{"formula": "monoclinic zirconia", "case": "yttrium-fluorine pair (Y_Zr–F_O), S = 1/2 center of charge +1 and roughly C1 symmetry, on the O site coordinated by 3 Zr at 2.09 Å on average", "xc": "DD-PBE0 on HSE06 geometries", "net spin on all the F atoms [electrons]": 0.00, "net spin on all the O atoms [electrons]": 1.04, "net spin on all the Y atoms [electrons]": 0.00, "net spin on all the Zr atoms [electrons]": -0.04}
{"formula": "fluorinated α-Al2O3(0001) with 15.3×10¹⁴ F/cm²", "case": "ligand transfer F* + SiFCl3 → Cl* + SiF2Cl2, which hands Cl to a top Al atom (originally bonded to 3 O and 3 F), surface unit cell of 1.37 nm²", "xc": "RPBE//r2SCAN+rVV10", "remark": "not checked against measurements", "adsorption energy before reaction (negative if bound) [eV]": 0.18, "reaction energy (from the separated reactants to the separated products, in the surface's lowest form found) [eV]": 0.83}
{"formula": "bulk crystalline SnF4", "sg": "I4/mmm", "case": "etch reaction SnF4(s) + 4 CH3OH(g) → Sn(OCH3)4(g) + 4 HF(g)", "xc": "rev-vdW-DF2//r2SCAN+rVV10", "remark": "only r2SCAN+rVV10 has a lab check's verdict", "overall reaction energy per atom removed [eV]": 2.57}
{"formula": "amorphous mixed oxide of indium, gallium and zinc in the atomic proportions 3:1:2", "case": "O atom (bonded to 3 In and 1 Ga; 3.08 Å from the defect) at an O vacancy holding two H (charge +2; as one H on metal and a hydroxyl; the missing O was bonded to 1 In and 2 Zn; nearest metals Zn at 1.9 Å, Zn at 2.0 Å, In at 2.1 Å, In at 3.3 Å and Ga at 3.4 Å)", "xc": "DFT (r2SCAN)", "remark": "not checked against measurements; a learned potential made the glass; without the cell's charged background, about 0.2 eV higher per unit of positive charge; with the core hole its sign may differ", "initial-state O 1s binding-energy shift (relative to its element's mean in the defect-free film) [eV]": 0.64, "initial-state O 1s binding-energy shift (relative to the same atom without the defect) [eV]": 0.23}
{"formula": "hexagonal hafnium", "sg": "P63/mmc", "case": "substitutional rhenium (Re_Hf)", "xc": "PBEsol on r2SCAN geometries", "remark": "not checked against measurements", "solution energy (against bulk Re) [eV]": 0.87}
{"formula": "a shorted capacitor of tetragonal (P4mm) PbTiO3 (001) between Al(001) electrodes", "case": "16 cation planes thick, ending in TiO2 below and PbO above, fcc Al strained to fit the film, abrupt single-domain model, polarized toward the top interface, at the interface that the polarization points away from", "xc": "r2SCAN+rVV10", "remark": "not checked against measurements", "distance from the film's outermost cations to the electrode's first plane [Å]": 2.29, "buckling of the electrode's first plane [Å]": 0.00, "Bader charge of the nearer half of the electrode [e/nm²]": 7.43, "mean Bader charge of the film's outermost O [e]": -1.43, "greatest height of the film's O beyond its outermost cations [Å]": 0.46}
{"formula": "a-In-Zn-O (cation ratio In:Zn = 1:2)", "case": "O atom (bonded to 3 In and 1 Zn; 3.21 Å from the defect) at an O vacancy holding one H (charge +1; as H on metal; the missing O was bonded to 2 In and 2 Zn; nearest metals Zn at 1.9 Å, In at 2.3 Å, Zn at 2.6 Å, In at 2.7 Å and Zn at 3.1 Å)", "xc": "DFT (r2SCAN)", "remark": "not checked against measurements; a learned potential made the glass; without the cell's charged background, about 0.2 eV higher per unit of positive charge; with the core hole its sign may differ", "initial-state O 1s binding-energy shift (relative to its element's mean in the defect-free film) [eV]": 0.10, "initial-state O 1s binding-energy shift (relative to the same atom without the defect) [eV]": 0.11}
{"formula": "Ti(cyclo[CCHCHCHCHCH])(C6H6) adsorbed on Si/Ti-terminated Ti5Si3(0001)", "xc": "rev-vdW-DF2", "remark": "the program warned about an electronic state", "longest C-C bond length within the adsorbate [Å]": 1.55}
{"formula": "Mg-Si co-doped h-BN-like AlN (16.7% Mg, 16.7% Si of cation sites), constrained to be planar", "case": "epitaxially strained to the (0001) plane of the wurtzite phase at -2% biaxial strain, single Al32Mg8Si8N48 SQS", "xc": "DFT (PBEsol)", "remark": "not checked against measurements", "lattice constant a [Å]": 3.063, "lattice constant c [Å]": 4.628}
{"formula": "gaseous GeH3(SMe)", "case": "name: (methanethiolato)germane", "xc": "G0W0@ωB97X-D3(BJ)//ωB97X-D3(BJ)", "binding energy of occupied level 7 (counted from the highest, with levels of like energy grouped) [eV]": 18.1}
{"formula": "rutile germanium dioxide", "case": "nitrogen-nitrogen pair (N_O–N_O), ground-state configuration in each charge state", "xc": "hybrid DFT (HSE06)", "remark": "not checked against measurements", "relaxation volume (charge 0) [Å³]": 4.3}
{"formula": "wurtzite aluminum nitride", "case": "platinum substitutional on aluminum (Pt_Al), charge 0, spin 3/2, about C3v symmetry, nucleus: N with 3 Al at 1.87 Å and 1 Pt at 2.10 Å, 2.1 Å from the atom with the most spin", "xc": "r2SCAN on HSE06 geometries", "quadrupole coupling eQVzz/h of ¹⁴N [MHz]": 2.52, "net spin on the atom (in its Voronoi cell) [electrons]": 0.267}
{"formula": "a-In-Ga-O (cation ratio In:Ga = 1:2)", "case": "O atom (bonded to 2 In and 1 Ga; 3.44 Å from the defect) at an O vacancy (charge 0; the missing O was bonded to 1 In and 2 Ga; nearest metals Ga at 1.5 Å, In at 1.9 Å, Ga at 2.4 Å, In at 3.2 Å and Ga at 3.6 Å)", "xc": "LAK on r2SCAN geometries", "remark": "such values missed their lab check; a learned potential made the glass", "quadrupole coupling C_Q of ¹⁷O [MHz]": 4.77}
{"formula": "tetragonal Ru2Al3", "sg": "I4/mmm", "case": "sodium diffusion by exchange with a vacancy, Ru sublattice, paired with V_Ru, rich limits at the elemental references or the onset of spontaneous vacancy formation, other compounds not considered", "xc": "DFT (r2SCAN)", "remark": "this method missed its lab check; an upper bound; diffusion in real samples may be far faster", "activation energy of diffusion with equilibrium vacancies (Ru-rich) [eV]": 5.28, "activation energy of diffusion with equilibrium vacancies (Al-rich) [eV]": 3.37}
{"formula": "transformation of Si(OH)2(CH3)2 plus H2O into CH4 plus Si(OH)3(CH3) under aqueous conditions", "case": "1 M undissociated species in pure water, implicit solvent only", "xc": "ωB97M-V/C-PCM//B3LYP-D4", "remark": "checked against only a few measurements", "Gibbs energy of reaction at 25 °C [kJ/mol]": -113.1}
{"formula": "the reactant complex of the gas-phase ligand exchange ZrHCl3 + BH3 → ZrH2Cl2 + BH2Cl", "case": "singlet", "xc": "ωB97X-D3(BJ)", "Zr-Cl distance (bond that the reaction breaks) [Å]": 2.32, "Zr-Cl Mayer bond order (bond that the reaction breaks)": 1.14, "B-H distance (bond that the reaction breaks) [Å]": 1.25, "B-H Mayer bond order (bond that the reaction breaks)": 0.70, "Zr-H distance (bond that the reaction forms) [Å]": 2.11, "Zr-H Mayer bond order (bond that the reaction forms)": 0.26}
{"formula": "gas-phase dissociative ionization e⁻ + Co(NMe2)2 → Co(NMe2) + NMe2⁺ (rearranged) + 2 e⁻", "xc": "PBE0-D3(BJ)//ωB97X-D3(BJ)", "remark": "not checked against measurements; a ground state's spin is unsure; an electronic state is unsure", "thermochemical threshold energy at 0 K [eV]": 8.83}
{"formula": "SiH2SiH* fragmentation step giving SiH2* + SiH* on a CoSi2(110) slab with an Co/Si mixed termination", "xc": "rev-vdW-DF2", "remark": "this method missed its lab check; the barrier may be far too high, as the path may not begin at the reactant's lowest pose; no saddle, as the path falls straight to the products", "energy of the proposed path's top above the adsorbed reactant [eV]": 0.75}
{"formula": "low-density amorphous InGaZnO4 (4.75 g/cm³)", "case": "Ga atom (neighbours O at 1.82, 1.82, 1.88 and 1.89 Å; nearest metal Ga at 2.93 Å; 3.99 Å from the defect) at an O vacancy holding one H (charge 0; as H on metal; the missing O was bonded to 1 In, 1 Ga and 1 Zn; nearest metals In at 2.1 Å, Zn at 2.1 Å, Ga at 3.0 Å, Ga at 3.5 Å and Zn at 3.7 Å)", "xc": "DFT (r2SCAN)", "remark": "not checked against measurements; a learned potential made the glass; this method's Ga and In couplings were 30 to 70% too small in two measured radicals; the isotropic part lacks core polarization; this form is never the stable one in HSE06", "isotropic ⁶⁹Ga hyperfine coupling [MHz]": 27.8, "principal ⁶⁹Ga hyperfine value (smallest in size) [MHz]": 26.3, "principal ⁶⁹Ga hyperfine value (middle in size) [MHz]": 26.7, "principal ⁶⁹Ga hyperfine value (largest in size) [MHz]": 30.3}
{"formula": "hydroxyl-covered hexagonal La2O3(0001) bearing 10.0 OH groups per square nanometer", "case": "N atom (in C4H13N2OZr; bonded to 2 C and Zr; accepting an H bond from O; one of 2 alike) of the adsorbed product of the step O-Zr(NMe2)3* + H2O → O-Zr(NMe2)2(OH)* + HNMe2 (earlier: Zr(NMe2)4 binds at O-H and loses NMe2 as HNMe2), θ = 0.83 nm⁻²", "xc": "PBEsol ΔSCF on r2SCAN+rVV10 geometries", "remark": "its lab check passed, but had no case like this; one of several forms of this termination; the surface is metastable, as it has a lower form; the product may have lower forms; a little less sure, as it converged slowly", "core-level N 1s binding energy (from the vacuum level of the adsorbate-free surface, calibrated to one measured line) [eV]": 401.03}
{"formula": "the reaction CF3C(O)CHC(CF)O* → CF2C(O)CHC(CF)O* + F* on Al/Cu-terminated θ-CuAl2(101)", "xc": "harmonic transition-state theory on optB88-vdW//rev-vdW-DF2", "remark": "the same calculation in rev-vdW-DF2 missed its lab check on barriers", "log10 of the forward rate constant in s⁻¹ (200 °C)": 7.0, "log10 of the forward rate constant in s⁻¹ (300 °C)": 8.0, "log10 of the forward rate constant in s⁻¹ (400 °C)": 8.7, "log10 of the backward rate constant in s⁻¹ (300 °C, per site at unit coverages)": 0.6}
{"formula": "single adatom of W on Ru(0001) with one quarter of its top-layer sites taken by Ga", "xc": "RPBE", "remark": "the same calculation in r2SCAN+rVV10 missed its lab check on metal adatoms; the added element's arrangement is assumed", "adsorption energy from the free atom (negative if bound) [eV]": -6.126}
{"formula": "Mg diffusion along the Σ5(210)[001] STGB in fcc Rh", "xc": "RPBE", "remark": "the same calculation in r2SCAN missed its lab check", "segregation energy from its most stable site in bulk Rh (negative if bound) [eV]": -0.46}
{"formula": "an extra In atom in amorphous Ta3N5", "case": "charge +1, Fermi level at mid-gap, mean over cells' lowest sites", "xc": "DFT (r2SCAN)", "remark": "not checked against measurements; a learned potential made the glass; charge or spin leaves the guest in some cells", "solution energy (against bulk In) [eV]": -0.42, "solution energy (against a free In atom) [eV]": -2.81}
{"formula": "surface reaction CCHCHCHO* + O* ⟶ CCHCHCO* + OH* on the Pt(111) slab", "xc": "r2SCAN+rVV10//rev-vdW-DF2", "remark": "not checked against measurements", "reaction energy (each species adsorbed separately) [eV]": -0.25}
{"formula": "amorphous mixed oxide of indium, gallium and zinc in the atomic proportions 1:3:6", "case": "O atom (neighbours Zn at 1.93 Å (which has 4 O), Zn at 1.96 Å (4 O), Zn at 1.99 Å (4 O), Zn at 2.04 Å (4 O)), no defects, quench #6, broadening = 1 eV, energy calibrated to expt. ZnO peak", "xc": "r2SCAN with half a core hole", "remark": "such values missed their lab check; a learned potential made the glass", "onset of the O K-edge absorption (where the cross-section reaches 0.25 Mb) [eV]": 532.36, "centroid of the O K-edge absorption (over 528 to 548 eV) [eV]": 539.12, "peak energy of the O K-edge absorption (1st of 3 peaks) [eV]": 534.7, "peak energy of the O K-edge absorption (2nd of 3 peaks) [eV]": 540.1, "peak energy of the O K-edge absorption (3rd of 3 peaks) [eV]": 543.1}
{"formula": "4H-SiC(0001), with one H on each top Si atom", "case": "etch step (*C)3Si• + ClF3(g) → (*C)3SiF + ClF2(g) (the dangling bond taking F from ClF3), 0.98 nm² cell", "xc": "HSE06-D3(BJ)//r2SCAN+rVV10 with a ωB97M-V cluster correction", "remark": "not checked against measurements; a state is metallic, and so sensitive to the k-mesh; its electronic state is in doubt; on the hexagonally stacked one of this polytype's two terraces", "reaction energy (from the separated reactants to the adsorbed products, before desorption) [eV]": -4.77}
{"formula": "amorphous In-Ga-Zn oxide (In:Ga:Zn = 2:1:2)", "case": "O atom (bonded to 1 In and 2 Ga; 3.32 Å from the defect) at an O vacancy (charge +2; the missing O was bonded to 2 In, 1 Ga and 1 Zn; nearest metals Ga at 1.6 Å, Zn at 1.9 Å, In at 2.5 Å, In at 2.7 Å and In at 3.3 Å)", "xc": "LAK on r2SCAN geometries", "remark": "such values missed their lab check; a learned potential made the glass; includes a lasting rearrangement of the glass", "quadrupole coupling C_Q of ¹⁷O [MHz]": 5.39}
{"formula": "BF* dissociation to B* and F* on the Ir(100) surface", "xc": "RPBE//rev-vdW-DF2", "remark": "not checked against measurements", "reaction energy (each species adsorbed separately) [eV]": 1.34}
{"formula": "adsorbed In_5 cluster on the clean (001) surface of C54-type TiSi2", "case": "unreacted adsorbed state", "xc": "DFT (PBEsol)", "remark": "the same calculation in r2SCAN+rVV10 missed its lab check; the thin slab distorts; the surface is metastable, as it has a lower form", "energy of the heaped or upright form less the flat-lying form [eV]": 0.29}
{"formula": "W solute atom at a CSL interface of Cu(111) and Ru(0001)", "case": "one impurity atom per 0.72 nm², near-coincidence match of 13:12 surface cells, in-plane rotation 16.1°, misfit accommodated by straining the ruthenium -2.7% and -2.7%", "xc": "DFT (r2SCAN)", "remark": "not checked against measurements; an idealized interface, with no sites tried inside the Ru; the conductor would break within itself first", "free-surface segregation energy from a substitutional site in bulk Cu (negative if bound) (solute on the Cu fracture surface) [eV]": -0.20}
{"formula": "otherwise uncovered (110) surface of AlSb", "case": "reaction CH3* + H* → CH4(g) (recombinative desorption) at two bonded surface atoms (Al-CH3 and Sb-H), surface cell area 1.61 nm²", "xc": "ωB97M-V//r2SCAN+rVV10", "remark": "not checked against measurements", "reaction energy (to the separated products) [eV]": 0.01, "reaction energy (to the adsorbed products, before desorption) [eV]": -0.22, "desorption energy of the gaseous product [eV]": 0.23}